r2SCAN molecular dynamics run on clean Al(111) surface after addition of 1.2 F/nm², recoil ejection of AlF from the surface, center-of-mass impulse on AlF along the outward normal, with its Al atom 1.69 Å below the highest atom and 6 Al-Al bonds to the substrate, cell area 0.83 nm², T = 0 K (remark: not checked against measurements) finished: kinetic energy left in the outward centre-of-mass motion of AlF once free of the surface, estimated for a recoil of 2.57 eV = 0.01 eV, kinetic energy left in the outward centre-of-mass motion of AlF once free of the surface, estimated for a recoil of 2.711 eV = 0.15 eV, kinetic energy left in the outward centre-of-mass motion of AlF once free of the surface, estimated for a recoil of 3.519 eV = 1.01 eV
harmonic transition-state theory on RPBE//rev-vdW-DF2 run on the reaction RuCl4* + Al* → RuCl3* + AlCl* on Al/Ru-terminated RuAl(110) finished: log10 of the forward rate constant in site⁻¹ s⁻¹ at 200 °C and unit coverages = 5.3, log10 of the forward rate constant in site⁻¹ s⁻¹ at 300 °C and unit coverages = 6.8, log10 of the forward rate constant in site⁻¹ s⁻¹ at 400 °C and unit coverages = 7.8, log10 of the reverse reaction rate per site in s⁻¹ at unit coverages and 300 °C = 2.9
LAK on r2SCAN geometries run on amorphous indium zinc oxide with an atomic In:Zn ratio of 1:2, O atom (bonded to 2 In and 1 Zn; 2.68 Å from the defect) at interstitial H (charge -1; as a hydroxyl; nearest metals Zn at 2.4 Å, Zn at 2.4 Å, Zn at 2.4 Å, Zn at 2.4 Å and In at 2.5 Å) (remark: such values missed their lab check; a learned potential made the glass; it may ionize in a larger cell; metals trap two of the electrons, and in HSE06 such forms are almost never as stable as charge +1) finished: ¹⁷O C_Q = 4.12 MHz
HSE06 on r2SCAN geometries run on non-crystalline In–Ga–Zn oxide with [In]:[Ga]:[Zn] = 1:1:4, O atom (bonded to 1 In and 3 Zn at 1.92 to 2.27 Å), sample 5, generated by quenching, no defect introduced (remark: such values missed their lab check; a learned potential made the glass) finished: ¹⁷O C_Q = -2.56 MHz
r2SCAN+rVV10 run on Ir(111) with no preadsorbed species, band of the in-plane vibration of H bonded to three Ir (the lower in wavenumber of 2 such; one mode per cell) at the reacting site after the step Ru(EtCp)2 → C14H17Ru* + H* (Ru(EtCp)2 dissociates at a C-H bond of an ethyl's CH3), lateral cell size 1.0 nm² (remark: not checked against measurements; the product may have lower forms) finished: infrared intensity per cell for polarization perpendicular to the surface = 0.0 km/mol
r2SCAN on HSE06 geometries run on InP, Na replacing In (Na_In), charge -1, spin 1/2, about C3v symmetry, nucleus: Na with 4 P at 2.66 to 2.79 Å, part of the defect, 2.79 Å from the atom with the most spin (remark: the isotropic part lacks core polarization) finished: ²³Na isotropic hyperfine coupling constant = -0.66 MHz, anisotropic ²³Na hyperfine constant b (A∥ = a + 2b) = 6.44 MHz
DD-PBE0 on HSE06 geometries run on monoclinic HfO2 in P21/c, Sc on Hf's site next to Sn on Hf's site, charge 0, spin 1/2, about C1 symmetry, nucleus: O with 3 Hf at 2.03 to 2.16 Å, 2.78 Å from the atom with the most spin finished: isotropic ¹⁷O HFCC = -7.50 MHz, anisotropic part b of the ¹⁷O hyperfine interaction (A∥ = a_iso + 2b) = -8.94 MHz, quadrupolar coupling constant χ of oxygen-17 = -1.20 MHz, N↑ − N↓ in the atom's Voronoi cell = 0.051 electrons
optB86b-vdW on r2SCAN geometries run on Ni2Al3 in P-3m1, Ga on Ni's site (remark: not checked against measurements) finished: solution energy of Ga relative to bulk Ga and bulk Ni = 1.62 eV